Calculated properties

r2SCAN+rVV10 run on CuPtLa2C in P4/mmm finished: formation energy = -0.39 eV/atom
DFT (PBEsol) run on GaFe5 in C2/m, +0.8% uniaxial strain along [010] finished: lowest optical phonon at the zone centre (negative if imaginary) = 132.1 cm⁻¹
r2SCAN-L run on Pt2AgCu in P4mm finished: volume = 15.2 Å³/atom
HSE06 hybrid DFT run on Zn2Sb in P63/mmc, on the lattice of Au2Sb finished: density of states within about 0.2 eV of the Fermi level = 0.408 states/eV per atom
PET-OMAD-S (machine-learned potential) run on Zn5S4Te in P3m1, -1% uniaxial strain along [1-100] finished: volume = 20.8 Å³/atom
PET-OMat-S (machine-learned potential) run on AuRhTa2 in P4/mmm finished: volume = 16.6 Å³/atom
r2SCAN meta-GGA run on Zn2NaKP2 in P4mm finished: lattice constant a = 4.088 Å, lattice constant c = 7.591 Å, density = 3.336 g/cm³, mean distance to the nearest neighbour = 2.691 Å, mean distance from Zn to its 4 nearest neighbours = 2.495 Å
PBEsol+D3(BJ) run on GaBiIn2S6 in Cm (remark: doubtful: the cell and its end members may not have kept one structure) finished: energy of mixing from BiInS3 and GaInS3 in the Cmc21 structure = 60.42 meV/atom
MACE-MPA-0 (machine-learned potential) run on Gd2BiO2 in I4/mmm, -0.5% uniaxial strain along [001] (remark: without LO-TO splitting) finished: highest zone-center phonon frequency = 498 cm-1
MS-B86bl run on AlCu4Sc in F-43m finished: density of states within about 0.2 eV of the Fermi level = 0.161 states/eV per atom
PET-OMAD-S+D3(BJ) (machine-learned potential) run on I8BrCl3 in P1 finished: formation energy = -0.50 eV/atom
r2SCAN meta-GGA run on SnSi3Ge4 in P3m1 finished: lattice constant a = 4.013 Å, lattice constant c = 13.25 Å, density = 4.435 g/cm³, mean distance to the nearest neighbour = 2.441 Å
PET-OMat-S (machine-learned potential) run on GaAl4Pt in P4/mmm finished: volume = 18.0 Å³/atom
r2SCAN meta-GGA run on CoNiO3 in R-3 (remark: without LO-TO splitting) finished: highest zone-center phonon frequency = 633 cm-1
DFT (PBEsol) run on Sr3S2Se in P-3m1 finished: static dielectric constant = 11.5
MACE-MPA-0 (machine-learned potential) run on Ag3Zn3Au2La4 in Fmm2 finished: highest zone-centre vibration of the computed cell = 141.4 cm⁻¹
rev-vdW-DF2 run on Ti2GeN in P63/mmc finished: formation energy = -1.33 eV/atom
r2SCAN meta-GGA run on Hg5CdS4Te2 in P3m1 finished: volume = 28.9 Å³/atom
N12 run on ZnAuYLa in P4mm finished: elastic Debye temperature = 219.9 K
r2SCAN meta-GGA run on Mn2CaAs2 in P-3m1 (remark: not the ground state) finished: volume = 22.5 Å³/atom
r2SCAN meta-GGA run on V2In in I4/mmm finished: volume = 15.9 Å³/atom
HISS run on Ga2CuAsS2 in I-4m2, -2% uniaxial strain along [100] finished: calculated band gap = 1.70 eV
PET-OMat-S (machine-learned potential) run on LaAg2SnGe in I4mm finished: elastic constant C44 = 37.28 GPa, Poisson's ratio (Hill average) = 0.306, longitudinal speed of sound in a polycrystal = 3.794 km/s, transverse speed of sound in a polycrystal = 2.006 km/s, elastic Debye temperature = 234.2 K
DD-RSH-CAM+SOC run on SrNiTeO6 in P312, +1.2% biaxial strain in the (0001) plane finished: calculated band gap = 4.63 eV